{"compound": "SrPdO3", "space_group": "P63cm", "method": "HSE06 hybrid DFT", "calculated direct gap Eg^dir [eV]": 3.49}